First-principles data

crystal  space group  case  theory  remark  result
ordered Mg0.375Zn0.625S0.625Te0.375  P3m1, trigonal  -  DFT-PBEsol  without LO-TO splitting  highest-frequency Γ mode without LO–TO splitting 377 cm^-1
Rb2Mg2AsBi  P4mm, tetragonal  -  DFT-PBEsol  doubtful  static relative permittivity 15
La3N2  R-3m, rhombohedral  -  r²SCAN+D3(BJ)  -  lowest optical phonon frequency at Γ (imaginary shown as negative) 60.93 cm^-1
SrMgZnAl2  Imm2, orthorhombic  -  DFT-PBEsol  -  lowest optical phonon frequency at Γ (imaginary shown as negative) 107.6 cm^-1; electron-phonon coupling constant λ 0.279; electron mean free path at room temperature 12.65 nm
ordered Cd0.25Zn0.75S0.75Se0.25  R3m, rhombohedral  shear strain of +4.5% between the [0001] and [11-20] directions  PET-MAD-S 1.6 (machine-learned potential)  without LO-TO splitting  highest-frequency Γ mode without LO–TO splitting 331 cm^-1
Hf3P4  I-43d  -  PET-OMat-S (machine-learned potential)  -  polycrystalline longitudinal sound velocity 4.838 km/s; speed of sound (shear waves, polycrystal) 2.592 km/s; elastic-constant Debye temperature T_D 334.0 K
TiCr5  C2/m, monoclinic  (010) in-plane biaxial strain of -2.4%, no out-of-plane cell relaxation  LDA (VWN)  -  calculated band gap E_g 0.0 eV
MgHgS2  R3m  -  PET-OMAD-S (machine-learned potential)  -  elastic-constant Debye temperature T_D 203.4 K
TeO3  R-3c  -1.6% uniaxial strain along [0001]  DFT-r2SCAN  -  mean transverse strain ε_trans 0.703 %
LiZn2AlS4  I-42m, tetragonal  -  DFT-r2SCAN  -  calculated band gap E_g 3.5 eV
Na2InBiCl6  R3  -  DFT-PBEsol  -  static relative permittivity 14
TiSiC2  P-4m2, tetragonal  -  DFT-r2SCAN  -  V/N 12 Å³ per atom